DFT results

r2SCAN gives one impact of a neutral 8 eV He atom on clean (100) surface of tungsten (incident along the normal, on a line that passes 1.46 Å from W at the top and 1.59 Å from W at the top, slab at 0 K, at the moment of the greatest force on the projectile) (remark: not checked against measurements; one trajectory, not a mean) an E_pot relative to the resting slab plus the isolated projectile of 6.34 eV.